Computed values

Crystal; System; Functional; Remark; Result
gas-phase reaction HfCp(OMe)3 → HfCp(OMe)2 + OMe; -; a collision-limit estimate on ωB97M-V//PBE0-D3(BJ); not checked against measurements; "log10 of an upper bound on the high-pressure rate constant in s⁻¹ (200 °C) -32.0; log10 of an upper bound on the high-pressure rate constant in s⁻¹ (300 °C) -23.0; log10 of an upper bound on the high-pressure rate constant in s⁻¹ (400 °C) -16.7"
gas-phase reaction MoCl4(PMe3)2 → MoCl3(PMe3)2 + Cl; -; a collision-limit estimate on ωB97M-V//PBE0-D3(BJ); not checked against measurements; "log10 of an upper bound on the high-pressure rate constant in s⁻¹ (200 °C) -17.0; log10 of an upper bound on the high-pressure rate constant in s⁻¹ (300 °C) -11.1; log10 of an upper bound on the high-pressure rate constant in s⁻¹ (400 °C) -7.0"
gas-phase reaction [MoI4]2 → 2 MoI4; -; a collision-limit estimate on r2SCAN-D4//PBE0-D3(BJ); "not checked against measurements; a ground state's spin is unsure; at the collision or kT/h limit"; "log10 of an upper bound on the high-pressure rate constant in s⁻¹ (200 °C) 13.0; log10 of an upper bound on the high-pressure rate constant in s⁻¹ (300 °C) 13.1"
gas-phase reaction BaMe2 → BaMe + Me; -; a collision-limit estimate on CCSD(T)//PBE0-D3(BJ); not checked against measurements; "log10 of an upper bound on the high-pressure rate constant in s⁻¹ (200 °C) -4.8; log10 of an upper bound on the high-pressure rate constant in s⁻¹ (300 °C) -1.2; log10 of an upper bound on the high-pressure rate constant in s⁻¹ (400 °C) 1.4"
gas-phase reaction AsMe2(OMe) → AsMe2 + OMe; -; a collision-limit estimate on CCSD(T)//PBE0-D3(BJ); not checked against measurements; "log10 of an upper bound on the high-pressure rate constant in s⁻¹ (200 °C) -14.9; log10 of an upper bound on the high-pressure rate constant in s⁻¹ (300 °C) -9.1; log10 of an upper bound on the high-pressure rate constant in s⁻¹ (400 °C) -5.0"
gas-phase reaction Cr(CO)5(OH2) → Cr(CO)5 + H2O; -; a collision-limit estimate on ωB97M-V//PBE0-D3(BJ); "not checked against measurements; a structure keeps a stray imaginary mode"; "log10 of an upper bound on the high-pressure rate constant in s⁻¹ (200 °C) 8.8; log10 of an upper bound on the high-pressure rate constant in s⁻¹ (300 °C) 10.2; log10 of an upper bound on the high-pressure rate constant in s⁻¹ (400 °C) 11.1"
gas-phase reaction AlFCl2 → AlFCl + Cl; -; a collision-limit estimate on r2SCAN-D4//PBE0-D3(BJ); not checked against measurements; "log10 of an upper bound on the high-pressure rate constant in s⁻¹ (200 °C) -35.4; log10 of an upper bound on the high-pressure rate constant in s⁻¹ (300 °C) -26.3; log10 of an upper bound on the high-pressure rate constant in s⁻¹ (400 °C) -19.9"
gas-phase reaction [Zn(NHMe)2]2 → 2 Zn(NHMe)2; -; a collision-limit estimate on CCSD(T)//PBE0-D3(BJ); not checked against measurements; "log10 of an upper bound on the high-pressure rate constant in s⁻¹ (200 °C) 1.7; log10 of an upper bound on the high-pressure rate constant in s⁻¹ (300 °C) 4.8; log10 of an upper bound on the high-pressure rate constant in s⁻¹ (400 °C) 6.9"
gas-phase reaction [Li(OMe)]2 → 2 Li(OMe); -; a collision-limit estimate on ωB97M-V//PBE0-D3(BJ); not checked against measurements; "log10 of an upper bound on the high-pressure rate constant in s⁻¹ (200 °C) -9.3; log10 of an upper bound on the high-pressure rate constant in s⁻¹ (300 °C) -4.7; log10 of an upper bound on the high-pressure rate constant in s⁻¹ (400 °C) -1.6"
the gas-phase reaction SnMe(OH)3 → Sn(OH)3 + Me; -; a collision-limit estimate on r2SCAN-D4//PBE0-D3(BJ); not checked against measurements; "log10 of an upper bound on the high-pressure rate constant in s⁻¹ (200 °C) -9.8; log10 of an upper bound on the high-pressure rate constant in s⁻¹ (300 °C) -4.9; log10 of an upper bound on the high-pressure rate constant in s⁻¹ (400 °C) -1.4"
gas-phase reaction MoCpEt(CO)3 → MoCp(CO)3 + Et; -; a collision-limit estimate on ωB97M-V//PBE0-D3(BJ); not checked against measurements; "log10 of an upper bound on the high-pressure rate constant in s⁻¹ (200 °C) 1.3; log10 of an upper bound on the high-pressure rate constant in s⁻¹ (300 °C) 4.6; log10 of an upper bound on the high-pressure rate constant in s⁻¹ (400 °C) 6.9"
gas-phase reaction InMe2(Me-amd) → InMe(Me-amd) + Me; Me-amd: N,N'-dimethylacetamidinato; a collision-limit estimate on ωB97M-V//PBE0-D3(BJ); not checked against measurements; "log10 of an upper bound on the high-pressure rate constant in s⁻¹ (200 °C) -12.2; log10 of an upper bound on the high-pressure rate constant in s⁻¹ (300 °C) -6.8; log10 of an upper bound on the high-pressure rate constant in s⁻¹ (400 °C) -3.0"